Simulation summary

NaInHfF6 [No. 149], +3% biaxial strain in the (10-10) plane, other dimensions held
functional: GLLB-SC
remark: doubtful
direction-averaged hole mass mh (harmonic mean): 3.049 m0